V<sub>2</sub>SiSb<sub>3</sub> (space group #115) was studied in SevenNet-l3i5 (machine-learned potential) (remark: without LO-TO splitting), where its highest phonon wavenumber at q = 0 (without LO–TO splitting) equals 312 cm-1. Ga<sub>2</sub>S<sub>2</sub>BrI (space group #25) was studied in rVV10 (remark: without LO-TO splitting), where its highest phonon wavenumber at q = 0 (without LO–TO splitting) equals 306 cm-1. Within PET-OMAD-S (machine-learned potential), L21 ZrRu<sub>2</sub>Sn (remark: without LO-TO splitting) is found to have a highest phonon wavenumber at q = 0 (without LO–TO splitting) of 217 cm-1. CsNa<sub>2</sub>BiBr<sub>6</sub> (space group #146) (under biaxial strain of -2.4% in the (0001) plane) was studied in DFT (PBEsol) (remark: without LO-TO splitting), where its highest phonon wavenumber at q = 0 (without LO–TO splitting) equals 176 cm-1. WPt (space group #51) was studied in DFT-LDA (remark: without LO-TO splitting), where its highest phonon wavenumber at q = 0 (without LO–TO splitting) equals 188 cm-1. Within DFT (PBEsol), In<sub>3</sub>GaTe<sub>6</sub> (space group #146) (remark: without LO-TO splitting) is found to have a highest phonon wavenumber at q = 0 (without LO–TO splitting) of 156 cm-1. Within DFT (PBEsol), Ba<sub>6</sub>InGaO<sub>10</sub> (space group #121) (under biaxial strain of +1.5% in the (001) plane) (remark: without LO-TO splitting) is found to have a highest phonon wavenumber at q = 0 (without LO–TO splitting) of 616 cm-1. Within r²SCAN+D4, MgH<sub>2</sub>CdO<sub>2</sub>Cl<sub>2</sub> (space group #156) (remark: without LO-TO splitting) is found to have a highest phonon wavenumber at q = 0 (without LO–TO splitting) of 3737 cm-1. IrPtSn<sub>4</sub> (space group #123) (under biaxial strain of +1.6% in the (001) plane) was studied in DFT-LDA (remark: without LO-TO splitting), where its highest phonon wavenumber at q = 0 (without LO–TO splitting) equals 194 cm-1. Within r2SCAN meta-GGA, CdSc4P4S (space group R3m) (remark: without LO-TO splitting) is found to have a highest phonon wavenumber at q = 0 (without LO–TO splitting) of 398 cm-1. Within HSE06 hybrid DFT, CaInSeS (space group R3m) (on the lattice of CaYSeS) (remark: without LO-TO splitting) is found to have a highest phonon wavenumber at q = 0 (without LO–TO splitting) of 243 cm-1. Within PET-OMat-S (machine-learned potential), Al<sub>5</sub>As<sub>2</sub>Bi<sub>3</sub> (space group #160) (lattice fixed to that of Al<sub>5</sub>As<sub>2</sub>Sb<sub>3</sub>) (remark: without LO-TO splitting) is found to have a highest phonon wavenumber at q = 0 (without LO–TO splitting) of 367 cm-1.